[r2SCAN] GdScS3 (Pnma): bulk elastic modulus = 80 GPa